| crystal | symmetry | case | functional | lattice constant a [Å] | lattice constant b [Å] | lattice constant c [Å] | mean distance from the doped site to its 6 nearest neighbours [Å] | change in volume per atom [%] |
|---|---|---|---|---|---|---|---|---|
| Pb3SnS2Se2 | P-1 | Tl incorporated on the Pb sublattice (next to 4 S and 2 Se), 1-in-12 replacement | r2SCAN meta-GGA | 4.271 | 7.458 | 7.351 | 3.146 | 0.300 |